| formula | space group | system | theory | remark | result |
|---|---|---|---|---|---|
| Si(100)-(2×1), with one H on each dimer atom | - | reaction Si-H* + Mo(NMe2)4 → Si-Mo(NMe2)3* + HNMe2 (Mo(NMe2)4 = tetrakis(dimethylamido)molybdenum), 1.18 nm² cell | rev-vdW-DF2//r2SCAN+rVV10 | r2SCAN+rVV10 missed its lab check on barriers; a higher saddle may lie on the way | E_TS relative to the separated reactants 0.00 eV |
| the gas-phase ion-pair formation e⁻ + HfCp2H → HfCpH⁺ + Cp⁻ + e⁻ | - | - | PBE0-D3(BJ)//ωB97X-D3(BJ) | not checked against measurements | 0 K thermochemical threshold energy 9.22 eV |
| bcc molybdenum | - | chromium at a substitutional site | GGA-PBEsol | this method missed its lab check | relaxation volume -3.7 Å³; dE_f/dε for biaxial strain in the (110) plane, tension positive 71 meV/%; slope of defect formation energy vs. axial tensile strain, uniaxial stress in the [100] direction 31 meV/% |
| pristine TiN(100) | - | reaction Ru(tmm)(CO)3 → Ru(tmm)(CO)2* + CO* (Ru(tmm)(CO)3 = tricarbonyl(trimethylenemethane)ruthenium) at a full inhibitor layer of bis(dimethylamino)dimethylsilane (bound by SiMe2(NMe2)2 → SiC4H12N* + C2H6N*; 1.1 per nm²), surface cell area 1.78 nm², p = 10 Pa | transition-state theory on r2SCAN+rVV10 | not checked against measurements; its electronic state is in doubt; no saddle was found; the products lie above the transition state; with estimated vibrations | log10 of the forward rate per site in s⁻¹ at 250 °C, ignoring the reverse reaction -3.1 |
| an O vacancy holding one H in amorphous In-Sn oxide (In:Sn = 9:1) | - | charge -1, with H bonded to In at 1.93 Å, In at 2.10 Å, and 2.57 Å from the nearest O | r2SCAN meta-GGA | a learned potential made the glass; this method's wavenumbers just missed their lab check | maximum harmonic vibrational wavenumber of H 1132 cm-1; QTAIM charge of H -0.52 e |
| CH2NC on the (111) surface of iridium | - | - | rev-vdW-DF2 | - | shortest C–Ir bond length between adsorbate and surface 2.04 angstrom; longest intra-adsorbate C-N bond length 1.34 angstrom; longest intra-adsorbate C-H bond length 1.10 angstrom |
| native oxide of tungsten, modeled as amorphous WO3 with 4.1 OH per nm² | - | tricarbonyl(trimethylenemethane)ruthenium adsorbed, in-plane cell area 1.46 nm² | rev-vdW-DF2//r2SCAN+rVV10 | not checked against measurements; one patch of a glass that a learned potential made | molecular adsorption energy, E(surface + molecule) − E(surface) − E(molecule) -0.59 eV |
| alpha-alumina | R-3c, #167 | silicon dopant on an aluminum site | HSE06 hybrid DFT | this method missed its lab check | highest stable charge state 1 e; lowest stable charge state -1 e |
| Ru(0001) with O adatoms occupying one in four hcp hollows in a (2×2) array | - | reaction Ru(dmbd)(CO)3 → Ru(dmbd)(CO)2* + CO* (dissociative adsorption; dmbd = 2,3-dimethylbutadiene), in-plane supercell area 1.01 nm² | r2SCAN+rVV10 | not checked against measurements | energy of adsorption before reaction, with negative values for bound states -3.73 eV; energy change on going from the separated reactants to the product -3.64 eV; reaction energy at the most stable site found, from separated reactants to product -4.04 eV |
| non-crystalline SiO2 of normal mass density from a bond-switching simulation | - | one N2 molecule, diffusion bottleneck of a single cell, in an Si8O8 ring, centered 2.03 Å from the closest atom of the guest-free glass, closest contact d(N–O) = 2.52 Å | PBE0-D3(BJ) on r2SCAN+rVV10 geometries | the same calculation in r2SCAN+rVV10 missed its lab check on average over such films; the glass is a bond-switching model; the top is approximate, as no saddle converged | activation energy for permeation, from the gas phase to the top of the easiest path through the glass 1.06 eV; energy barrier for diffusion along the easiest path through the glass (highest point minus lowest-energy site) 1.33 eV |
| amorphous form of InGaZnO4 | - | Ga atom (bonded to 4 O; 3.71 Å from the defect) at interstitial H (charge +1; as a hydroxyl; nearest metals In at 2.5 Å, In at 2.7 Å, In at 2.7 Å, Ga at 2.7 Å and Ga at 2.8 Å) | HSE06 on r2SCAN geometries | such values missed their lab check; a learned potential made the glass | C_Q (e²qQ/h) of ⁷¹Ga 17.7 MHz |
| fluorine incorporated in place of oxygen in an amorphous oxide of In, Ga and Zn in the atomic ratio 4:1:1 | - | on O site, pre-defect bond distances to Ga/In/In = 1.82/2.11/2.17 Å | HSE06 hybrid DFT | a learned potential made the glass; not checked against measurements; one site in one model | ΔE_rxn of O vacancy filling (½F2 reference, charge 0 → +1, E_F = E_C, negative when favored) -4.81 eV; ΔE_rxn of O vacancy filling (½F2 reference, charge +2 → +1, E_F = E_C, negative when favored) -3.97 eV |